{"compound": "MnFe3Co3", "space_group": "R3m", "system": "(11-20) slab, 4.9 Å slab", "method": "MEAM (force field)", "surface energy γ [J/m2]": 2.09}
{"compound": "Ru3RhPt2", "space_group": "P3m1", "system": "(11-20) slab, 6.8 Å slab", "method": "GGA-PBEsol", "surface energy γ [J/m2]": 3.09}
{"compound": "Hf5Ru4Co", "space_group": "P4/mmm", "system": "(101) slab, 12.5 Å slab", "method": "HSE06 hybrid DFT", "remark": "doubtful: it includes the strain energy of another functional's geometry", "surface energy γ [J/m2]": 2.77}
{"compound": "LaInOSe2", "space_group": "Aem2", "system": "(110) surface, 10.6 Å film", "method": "r2SCAN meta-GGA", "surface energy γ [J/m2]": 0.59}
{"compound": "SnTe3", "space_group": "P4/nmm", "system": "(101) surface, 8.3 Å film", "method": "GGA-PBEsol", "surface energy γ [J/m2]": 0.34}
{"compound": "CeCoC2", "space_group": "Cc", "system": "(010) slab, 10.4 Å slab", "method": "GGA-PBEsol", "surface energy γ [J/m2]": 1.55}
{"compound": "V2MoMn", "space_group": "Fm-3m", "system": "(110) surface, 8.3 Å film", "method": "GGA-PBEsol", "surface energy γ [J/m2]": 3.18}
{"compound": "FePd3Cu", "space_group": "Cmcm", "system": "(001) slab, 7.7 Å slab", "method": "vdW-DF-C09", "remark": "doubtful: it includes the strain energy of another functional's geometry", "surface energy γ [J/m2]": 2.28}
{"compound": "NbRuP", "space_group": "Pnma", "system": "(001) slab, 14.3 Å slab", "method": "r2SCAN+D3(BJ)-ATM", "surface energy γ [J/m2]": 3.04}
{"compound": "Ti2SnN", "space_group": "R3m", "system": "(11-20) slab, 9.2 Å slab", "method": "MS-B86bl", "remark": "doubtful: it includes the strain energy of another functional's geometry", "surface energy γ [J/m2]": 1.52}
{"compound": "La2Sb", "space_group": "I4/mmm", "system": "(100) slab, 6.9 Å slab", "method": "PET-MAD-S 1.6 (machine-learned potential)", "surface energy γ [J/m2]": 0.86}
{"compound": "Ti2TaNb8", "space_group": "C2/m", "system": "(001) surface, 12.3 Å film", "method": "r2SCAN+D3(BJ)-ATM", "surface energy γ [J/m2]": 2.63}
{"compound": "Cs2KRhF6", "space_group": "Fm-3m", "system": "(110) slab, 6.4 Å slab", "method": "vdW-DF3-opt2", "remark": "doubtful: it includes the strain energy of another functional's geometry", "surface energy γ [J/m2]": 0.45}
{"compound": "Mo2Ru4CuAl", "space_group": "R-3m", "system": "(11-20) surface, 4.3 Å film", "method": "GGA-PBEsol", "surface energy γ [J/m2]": 2.63}
{"compound": "ScNbCo2", "space_group": "P4/mmm", "system": "(110) slab, 8.6 Å slab", "method": "PET-OMat-S (machine-learned potential)", "surface energy γ [J/m2]": 1.49}
{"compound": "MgZr2Pt", "space_group": "P4mm", "system": "(110) slab, 7.0 Å slab", "method": "EAM (force field)", "surface energy γ [J/m2]": 1.43}
{"compound": "Rh3Zn2Sb", "space_group": "P-3m1", "system": "(11-20) slab, 4.3 Å slab", "method": "HSE06 hybrid DFT", "remark": "doubtful: it includes the strain energy of another functional's geometry", "surface energy γ [J/m2]": 1.46}
{"compound": "MgY3Pd2CuAl2", "space_group": "Amm2", "system": "(010) surface, 18.5 Å film", "method": "GGA-PBEsol", "surface energy γ [J/m2]": 1.57}
{"compound": "Fr2ScAgCl6", "space_group": "Fm-3m", "system": "(110) slab, 14.7 Å slab", "method": "PET-MAD-S 1.6+D3(BJ) (machine-learned potential)", "surface energy γ [J/m2]": 0.35}
{"compound": "ordered CdS0.5Se0.5", "space_group": "Pmmn", "system": "(100) slab, 5.8 Å slab", "method": "r2SCAN meta-GGA", "surface energy γ [J/m2]": 0.81}
{"compound": "In2Ga3PAs4", "space_group": "Imm2", "system": "(100) slab, 8.2 Å slab", "method": "PET-OMat-S+D3(BJ) (machine-learned potential)", "surface energy γ [J/m2]": 0.73}
{"compound": "Fe2Pt3Ni", "space_group": "P4/mmm", "system": "(110) slab, 7.6 Å slab", "method": "vdW-DF-C09", "remark": "doubtful: it includes the strain energy of another functional's geometry", "surface energy γ [J/m2]": 2.91}
{"compound": "VIrCuGa", "space_group": "F-43m", "system": "(110) surface, 18.9 Å film", "method": "optB88-vdW", "remark": "doubtful: it includes the strain energy of another functional's geometry", "surface energy γ [J/m2]": 1.85}
{"compound": "CsVS2", "space_group": "C2/c", "system": "(100) slab, 10.2 Å slab", "method": "PET-OMat-S (machine-learned potential)", "surface energy γ [J/m2]": 0.19}